[HSE06] C16H15NO3S2 [P-1]: calculated band gap = 3.35 eV
[HSE06] CuSbS₂ [Pnma]: calculated band gap = 1.50 eV [experiment: band gap = 1.5 eV (direct, p-type)]
[r2SCAN] Rh₆RuNi₅ [Cmmm]: calculated band gap = 0.00 eV
[HSE06] Sr3HoRhO6 [R-3c] (remark: 4f levels left out): calculated band gap = 4.08 eV